PET-OMAD-S+D3(BJ) (machine-learned potential) gives triclinic C4H6Cl10Si4 in P-1 (pressurized to 2 GPa) a lowest Γ-point phonon frequency excluding acoustic modes (imaginary reported as negative) of 57.52 cm^-1.
MACE-MPA-0 (machine-learned potential) predicts that hexagonal U3Os2NiAl3 in P-62m has a lowest Γ-point phonon frequency excluding acoustic modes (imaginary reported as negative) of 54.45 cm^-1.
PET-OMat-S (machine-learned potential) predicts that BaSrCo2Rh4In8 in P2/m has a lowest Γ-point phonon frequency excluding acoustic modes (imaginary reported as negative) of 50.40 cm^-1.
DFT (PBEsol) gives RuAs4 in C2221 a lowest Γ-point phonon frequency excluding acoustic modes (imaginary reported as negative) of 94.66 cm^-1.
r2SCAN meta-GGA gives cubic USi3 in Pm-3m (under biaxial strain of +1.5% in the (001) plane) a lowest Γ-point phonon frequency excluding acoustic modes (imaginary reported as negative) of 163.2 cm^-1.
DFT (PBEsol) gives cubic Fr2KGaCl6 in Fm-3m a lowest Γ-point phonon frequency excluding acoustic modes (imaginary reported as negative) of 28.51 cm^-1, a relative permittivity εr (electronic contribution, averaged over directions) of 2.967, a 589 nm reflectivity of 9.169 %, a RI at 589 nm of 1.869, a k (589 nm) of 0.000 and a RI at 193 nm of 2.744.
PET-OMat-S (machine-learned potential) predicts that orthorhombic RuPd3Ni2Si3 in Amm2 has a lowest Γ-point phonon frequency excluding acoustic modes (imaginary reported as negative) of 89.30 cm^-1.
DFT (PBEsol) gives HfPd2In in P4/mmm (+1.5% uniaxial strain along [100]) a lowest Γ-point phonon frequency excluding acoustic modes (imaginary reported as negative) of 86.24 cm^-1.
PBEsol+D3(BJ) predicts that rhombohedral CdSnO3 in R32 has a lowest Γ-point phonon frequency excluding acoustic modes (imaginary reported as negative) of 95.04 cm^-1.
PET-OMat-S (machine-learned potential) gives orthorhombic La4Ru3Cu in Pmm2 a lowest Γ-point phonon frequency excluding acoustic modes (imaginary reported as negative) of 43.22 cm^-1.
PET-OMat-S (machine-learned potential) predicts that YCoAlGa in Cmc21 has a lowest Γ-point phonon frequency excluding acoustic modes (imaginary reported as negative) of 105.5 cm^-1.
HSE06 hybrid DFT predicts that tetragonal AgAl2Se4 in P-42m has a lowest Γ-point phonon frequency excluding acoustic modes (imaginary reported as negative) of 54.10 cm^-1.
MACE-MPA-0 (machine-learned potential) predicts that orthorhombic Ba2PtPdPb4 in Amm2 has a lowest Γ-point phonon frequency excluding acoustic modes (imaginary reported as negative) of 38.06 cm^-1.
SevenNet-l3i5 (machine-learned potential) gives monoclinic La2V2C3 in C2/m a lowest Γ-point phonon frequency excluding acoustic modes (imaginary reported as negative) of 86.30 cm^-1.
r2SCAN meta-GGA predicts that MgCo2B2 in I4/mmm has a lowest Γ-point phonon frequency excluding acoustic modes (imaginary reported as negative) of 241.4 cm^-1.
MACE-MPA-0 (machine-learned potential) gives trigonal Nb2Os in P-3m1 a lowest Γ-point phonon frequency excluding acoustic modes (imaginary reported as negative) of 147.3 cm^-1.
PET-OMat-S (machine-learned potential) predicts that hexagonal Sc3As2S in P6_3/mmc has a lowest Γ-point phonon frequency excluding acoustic modes (imaginary reported as negative) of 55.44 cm^-1.
HSE06 hybrid DFT predicts that tetragonal Y2W in I4/mmm (pressurized to 2 GPa) has a lowest Γ-point phonon frequency excluding acoustic modes (imaginary reported as negative) of 104.8 cm^-1.
PET-OMAD-S (machine-learned potential) predicts that orthorhombic B5PAs2Sb2 in Imm2 has a lowest Γ-point phonon frequency excluding acoustic modes (imaginary reported as negative) of 90.29 cm^-1.
MACE-MPA-0 (machine-learned potential) gives cubic BeZrIrAl in F-43m a lowest Γ-point phonon frequency excluding acoustic modes (imaginary reported as negative) of 132.0 cm^-1.
HSE06 hybrid DFT gives cubic In2WBr6 in Fm-3m a lowest Γ-point phonon frequency excluding acoustic modes (imaginary reported as negative) of -235.9 cm^-1.
SevenNet-0 (machine-learned potential) predicts that cubic CsSrH3 in Pm-3m has a lowest Γ-point phonon frequency excluding acoustic modes (imaginary reported as negative) of 29.66 cm^-1.
HSE06 hybrid DFT gives hexagonal Hf3Pt2PdAl3 in P-62m a lowest Γ-point phonon frequency excluding acoustic modes (imaginary reported as negative) of 103.7 cm^-1.
rVV10 gives monoclinic Pb2H6Zn in P2_1/c a lowest Γ-point phonon frequency excluding acoustic modes (imaginary reported as negative) of -75.13 cm^-1.